1. tetragonal neptunium nickel silicide (NpNi2Si2) (I4/mmm), neutral nickel vacancy (V_Ni), 40-atom supercell, referenced to the pure elements: GGA-PBEsol formation energy 1.77 eV
2. D022 tantalum trialuminide, antimony substituting for tantalum (Sb_Ta), 1 out of 9: OFR2 density of states within about 0.4 eV of the Fermi level 0.325 states/eV per atom
3. tetragonal Au5SiSb (P4/mmm), neutral antimony self-interstitial (Sb_i), 28-atom simulation cell: DFT-LDA density of states within about 0.4 eV of the Fermi level 0.317 states/eV per atom
4. MgTi2Pt2 (P4/mbm), (100) surface, 3.8 Å film: HSE12s density of states within about 0.2 eV of the Fermi level 0.833 states/eV per atom
5. Y3Rh2Au3, (10-10) film, about 12 Å thick (on the ordered crystal's own axes): GGA-PBEsol density of states within about 0.2 eV of the Fermi level 0.438 states/eV per atom
6. monoclinic In3Al4P2As5 (Cm), neutral aluminum vacancy (V_Al) (site 1 of 4), 42-atom simulation cell: HSE06 hybrid DFT (remark: doubtful) calculated widest gap near the Fermi level 1.119 eV, net spin moment of the cell 3 μB, largest spin moment on one atom 0.277 μB
7. nickel gallium telluride (Ni3GaTe2), 2D form: r2SCAN meta-GGA work function 4.36 eV
8. tetragonal francium potassium chromium oxide (FrK2CrO4) (I-42m), (100) face, 6.4 Å thick film: HSE06 hybrid DFT ionization energy 2.92 eV
9. trigonal Mg5Pd intermetallic (P31m), neutral magnesium vacancy (V_Mg) (next to 10 Mg and 2 Pd), 72-atom simulation cell: GGA-PBEsol density of states within about 0.4 eV of the Fermi level 0.397 states/eV per atom
10. hexagonal CaPd4Ga6 intermetallic (P-6m2), platinum substituting for palladium (Pt_Pd) (9-fold site), 1 out of 12: GGA-PBEsol density of states within about 0.4 eV of the Fermi level 0.361 states/eV per atom
11. monoclinic cobalt nickel selenide (CoNi2Se4) (C2/m), (001) face, 5.3 Å thick film: GGA-PBEsol surface energy 0.82 J/m2
12. InAlPSb (Cc), (010) surface, 12.7 Å film: PBEsol+D3(BJ) electron affinity 3.92 eV